Compound, Space group, System, Functional, Remark, "Change in the relaxed work of separation per Nb atom (its segregation energy from the crystal to the new surface, negative if it embrittles) [eV]", Relative change in the relaxed work of separation (from the pure crystal's) [%]
cubic Al, "Fm3̄m, cubic", "cleavage fracture on a (111) plane decorated with Nb_Al substitutional defects, Nb areal density 3.63 nm⁻², i.e. 1 per 4 in-plane primitive cells, uncharged cell, interlayer spacing 2.30 Å at the cut", PBEsol on rescaled r²SCAN geometries, the same calculation in r2SCAN missed its lab check, 0.45, 13.2